crystal	system	functional	remark	E_f(Mo_Si) with respect to solid Mo and Si [eV]
Mo in place of one Si atom 5.4 Å below the Si-terminated C49-TiSi2(021) surface	axes a < c < b	rev-vdW-DF2	this method missed its lab check on pure metals; the real surface would probably be partly covered by its own adatoms	1.52